Calculated properties

Crystal, Symmetry, Method, Remark, ΔHf [eV atom⁻¹], lab value
zinc-blende Si₀.₅Sn₀.₅, -, revTPSS, doubtful: it includes the strain energy of another functional's geometry, 0.16, -
CGe₃HfSi₃, No. 25, PBE, doubtful: it includes the strain energy of another functional's geometry, 0.10, -
delta-MoN, P63mc, optB88-vdW, -, -0.66, MoN (phase not stated): formation enthalpy = -17 kcal/mol
ordered Ta₀.₅Nb₀.₅N, No. 44, PBE, -, -1.13, -